Simulation summary

LDA+U run on ScCu2AlO4 in P-3m1 finished: calculated band gap = 2.24 eV